the reactant complex of the gas-phase oxidative addition Ru(PhEt) + HI → RuH(PhEt)I (triplet; PhEt: ethylbenzene) was studied in ωB97M-V//ωB97X-D3(BJ) (ωB97X-V for some structures) (remark: not checked against measurements), where its enthalpy relative to the separated reactants at 298 K equals -71.9 kJ mol⁻¹.
the entrance-channel complex of the gas-phase Ru(CO)3 + CH3CH2I → Ru(C2H5)I(CO)3 oxidative addition (singlet) was studied in ωB97M-V//ωB97X-D3(BJ) (remark: not checked against measurements), where its enthalpy relative to the separated reactants at 298 K equals -110.6 kJ mol⁻¹.
the reactant complex of the gas-phase reaction HfCpCl3 + Si(OH)2(OSiH3)2 → Hf(OSi(OH)(OSiH3)2)Cl3 + CpH (singlet; second reactant: a molecular model of a geminal silanol; surface modeled: silica) was studied in r²SCAN-D4//ωB97X-D3(BJ) (remark: not checked against measurements), where its enthalpy relative to the separated reactants at 298 K equals -59.6 kJ mol⁻¹.
the reactant complex of the gas-phase silylation AlCl3 + SiH2Cl2 → Al(SiHCl2)Cl2 + HCl (singlet) was studied in PBE0-D3(BJ)//ωB97X-D3(BJ) (remark: not checked against measurements), where its enthalpy relative to the separated reactants at 298 K equals -45.8 kJ mol⁻¹.
the product complex of the gas-phase ligand exchange Sn(N(CH3)2)4 + AlH3 → SnH(N(CH3)2)3 + AlH2(N(CH3)2) (singlet) was studied in PBE0-D3(BJ)//ωB97X-D3(BJ) (remark: not checked against measurements), where its enthalpy relative to the separated reactants at 298 K equals -242.6 kJ mol⁻¹.
Within ωB97M-V//ωB97X-D3(BJ), the reactant complex of the gas-phase reaction Al(CH3CH(CH3)O)(CH3)2 + Si(OCH3)(OSiH3)3 → Al(CH3O)(CH3)2 + Si(OSiH3)3(OCH(CH3)2) (singlet; second reactant: a molecular model of a methoxy group; surface modeled: silica) (remark: not checked against measurements) is found to have an enthalpy relative to the separated reactants at 298 K of -104.1 kJ mol⁻¹.
Within PW6B95-D3(BJ)//ωB97X-D3(BJ), the reactant-side complex (gas-phase ligand exchange, TaF5 + AlH(CH3)2 → TaHF4 + Al(CH3)2F) (singlet) (remark: not checked against measurements) is found to have an enthalpy relative to the separated reactants at 298 K of -107.0 kJ mol⁻¹.
Within r²SCAN-D4//ωB97X-D3(BJ), a reaction intermediate of TiBr4 + BCl3 → TiBr3Cl + BBrCl2 (ligand exchange, gas phase) (singlet, with both the old and the new bonds) (remark: not checked against measurements) is found to have an enthalpy relative to the separated reactants at 298 K of 40.7 kJ mol⁻¹.
Within ωB97M-V//ωB97X-D3(BJ), an intermediate of the gas-phase reaction HN(CH3)2 + Si(OCH3)(OSiH3)3 → CH3OH + Si(OSiH3)3(N(CH3)2) (singlet, whose only reacting bonds are the old H-N and the new Si-N; second reactant: a molecular model of a methoxy group; surface modeled: silica) (remark: not checked against measurements) is found to have an enthalpy relative to the separated reactants at 298 K of 69.1 kJ mol⁻¹.
the reactant complex of the gas-phase abstraction Rh(Me-amd)(CO)2 + OH → Rh(CH3NC(CH3)NCH2)(CO)2 + H2O (doublet; Me-amd: N,N'-dimethylacetamidinate) was studied in ωB97M-V//ωB97X-D3(BJ) (remark: not checked against measurements), where its enthalpy relative to the separated reactants at 298 K equals -112.7 kJ mol⁻¹.
Within ωB97M-V//ωB97X-D3(BJ), an intermediate of the gas-phase ligand exchange ScCp2Cl + BH3 → ScHCp2 + BH2Cl (singlet, with both the old and the new bonds) (remark: not checked against measurements) is found to have an enthalpy relative to the separated reactants at 298 K of -108.9 kJ mol⁻¹.
Within PW6B95-D3(BJ)//ωB97X-D3(BJ), the product adduct in the gas-phase ligand-exchange reaction of Al(CH3)3 with BH3 to give AlH(CH3)2 and BH2CH3 (singlet) (remark: not checked against measurements) is found to have an enthalpy relative to the separated reactants at 298 K of -165.6 kJ mol⁻¹.
Within r²SCAN-D4//ωB97X-D3(BJ), the product complex in the InCl2 + SiH3Cl abstraction channel of the gas-phase InCl3 + SiH3 reaction (doublet) (remark: not checked against measurements) is found to have an enthalpy relative to the separated reactants at 298 K of -121.9 kJ mol⁻¹.
a reaction intermediate of Ga(CH3)3 + Al(C2H5)3 → Ga(C2H5)(CH3)2 + Al(C2H5)2(CH3) (ligand exchange, gas phase) (singlet, with both the old and the new bonds) was studied in PBE0-D3(BJ)//ωB97X-D3(BJ) (remark: not checked against measurements), where its enthalpy relative to the separated reactants at 298 K equals -70.3 kJ mol⁻¹.
Within PBE0-D3(BJ)//ωB97X-D3(BJ), the product adduct in the gas-phase ligand-exchange reaction of TaF5 with Al(C2H5)3 to give Ta(C2H5)F4 and Al(C2H5)2F (singlet) (remark: not checked against measurements) is found to have an enthalpy relative to the separated reactants at 298 K of -164.7 kJ mol⁻¹.
the product adduct in the gas-phase ligand-exchange reaction of ZrCl4 with AlI3 to give ZrCl3I and AlClI2 (singlet) was studied in ωB97M-V//ωB97X-D3(BJ) (remark: not checked against measurements), where its enthalpy relative to the separated reactants at 298 K equals -87.0 kJ mol⁻¹.